Simulation summary

1. non-polar orthorhombic (Pbcn) HfO2 with Ce on 6.25% of the cation sites, with the dopants filling adjacent cation planes in turn, normal to the polar phase's b axis, variable-cell relaxation to zero stress, Hf30Ce2O64 supercell: r²SCAN+rVV10 mean Ce charge state from Bader partitioning, positive for electron loss 2.44 e, mean Hf charge state from Bader partitioning, positive for electron loss 2.74 e, mean O charge state from Bader partitioning, positive for electron loss -1.36 e
2. antipolar orthorhombic (Pbca) Hf0.5Zr0.5O2 with Ce on 6.25% of the cation sites, clamped to the polar phase's (001) plane at +2% biaxial strain, in its own lowest orientation, one quasi-random Hf15Zr15Ce2O64 cell: r²SCAN+rVV10 mean Ce charge state from Bader partitioning, positive for electron loss 2.41 e, mean Hf charge state from Bader partitioning, positive for electron loss 2.73 e, mean Zr charge state from Bader partitioning, positive for electron loss 2.69 e, mean O charge state from Bader partitioning, positive for electron loss -1.35 e